| Crystal | Space group | Case | Method | Remark | Result |
|---|---|---|---|---|---|
| AlBiO3 | C2/m | +2% biaxial strain in the (001) plane, other dimensions held | r2SCAN | - | mean distance to the nearest neighbour 1.940 Å; shortest distance from Al to its first shell of neighbours 1.871 Å; longest distance from Al to its first shell of neighbours 2.009 Å |
| TiSn2VSe3S5 | Pm | - | rev-vdW-DF2 | - | density of states within about 0.4 eV of the Fermi level 0.415 states/eV per atom; spin polarisation near the Fermi level 30.03 %; largest spin moment on one atom 0.976 μB |
| Sn2CdS3 | Cmmm | Amm2 ordered phase | r2SCAN | - | energy of formation -0.50 eV/atom |
| HfZr2TiN4 | C2 | - | PBEsol | - | energy of formation -1.88 eV/atom |
| NaAgMnTe2 | Cm | at a pressure of 1.5 GPa | mBJ | - | calculated band gap 1.19 eV |
| NiSnN2 | I-42d | - | MACE-MPA-0 (machine-learned potential) | - | shear modulus (Hill average) 24.20 GPa; Young's modulus (Hill average) 67.63 GPa; elastic constant C11 121.4 GPa; elastic constant C12 98.16 GPa; elastic constant C13 103.3 GPa; elastic constant C33 144.3 GPa |
| SbS | P63/mmc | - | r2SCAN+SOC | - | calculated band gap 0.00 eV |
| C2N2O6S2 | C2/c | at a pressure of 6 GPa | SevenNet-0+D3(BJ) (machine-learned potential) | without LO-TO splitting | top optical phonon 1595 cm-1 |
| Rh3Co4Ag | Cm | - | PET-OMat-S (machine-learned potential) | - | lowest optical phonon at the zone centre (negative if imaginary) 82.59 cm⁻¹ |
| Rb2ZnGeSe4 | P4/nbm | - | HSE06 | - | calculated band gap 2.40 eV |
| C4H4I2ZnN2 | Imma | at 1.5 GPa | optB88-vdW | - | hole mass (harmonic mean over directions) 0.580 m_e |
| TiIrCu4 | F-43m | - | r2SCAN | - | density 11.00 g/cm³; mean distance to the nearest neighbour 2.497 Å; lattice constant a 6.684 Å; mean distance from the Ti site to its 16 nearest neighbours 2.802 Å |
| RbNiO6I | P312 | - | LDA+U | doubtful | hole mass (harmonic mean over directions) 5.296 m_e |
| MgZn3STe3 | R3m | - | LDA | - | mean electron mass 0.14 m_e |
| LuPt2Al2 | P4/nmm | - | SevenNet-0 (machine-learned potential) | - | energy of formation -1.10 eV/atom |
| RaPtCl6 | R-3m | +1.5% biaxial strain in the (0001) plane | HSE06 | - | calculated smallest direct gap 3.088 eV; median energy of the optical transitions 8.938 eV; energy relative to the unstrained cell 0.231 meV/atom; mean in-plane stress, positive in tension 0.223 GPa |